DFT results

potassium vanadium telluride (KVTe<sub>3</sub>) (C222<sub>1</sub>, #20) by DFT (PBEsol) → mass density 5.334 g/cm^3, mean distance to the closest neighbouring atom 2.752 Å, lattice parameter a 7.434 Å, cell length b 13.23 Å, cell length c 5.988 Å, average nearest-neighbor distance at the 12-coordinate K site 3.748 Å